First-principles data

Calculations on an In atom (bonded to 4 O; 3.33 Å from the defect) at interstitial H (charge +1; as a hydroxyl; nearest metals In at 2.8 Å, In at 2.8 Å, Ga at 2.8 Å, In at 2.9 Å and Ga at 2.9 Å) in low-density amorphous InGaZnO₄ (4.75 g/cm³) with HSE06 on r²SCAN geometries (remark: such values missed their lab check, which had only other elements; a learned potential made the glass) yield a quadrupole coupling constant C_Q of ¹¹⁵In of -119 MHz.